Calculated properties

With rev-vdW-DF2, we obtain for ZrSnSSe3 [P3m1] (+1.2% biaxial strain in the (0001) plane) a hole effective mass mh* harmonically averaged over directions of 0.602 m0, an E_strain of 2.819 meV per atom and a mean in-plane stress σ∥ (positive = tensile) of 1.506 GPa.

With DFT-LDA, we obtain for MgZnO2 [C2/m] a mean atomic volume of 9.2 A^3/atom.

Calculations on FeHfF7 [P21/m, no. 11] with PBE+U yield a maximum site-projected spin moment of 4.420 μ_B.

Calculations on lime (CaO) (at 8 GPa) with GW (G0W0@LDA) yield a calculated minimum direct energy gap of 6.569 eV. Measurements on CaO (NaCl structure, Fm-3m) at ambient pressure find a smallest direct gap of 6.88 eV (2 K, at X).

Calculations on Ni3Ag3GaBi [Pmm2, no. 25] with GGA-PBEsol yield an electronic density of states near the Fermi level (within about 0.2 eV) of 0.554 states/eV per atom.

With GGA-PBEsol, we obtain for TaNbMo2P4 [Pmm2, no. 25] an electronic density of states near the Fermi level (within about 0.2 eV) of 0.361 states/eV per atom.

Calculations on Ag2S [Cmcm] (+1.2% biaxial strain in the (100) plane) with GGA-PBEsol yield a longest Ag–neighbour distance in the first coordination sphere of 2.630 Å and a (100) out-of-plane strain of -0.871 %.

With GGA-PBEsol, we obtain for Mg2CdZnSe4 [Cm] (remark: doubtful: it includes the strain energy of another functional's geometry) a heat of formation of -0.89 eV atom⁻¹.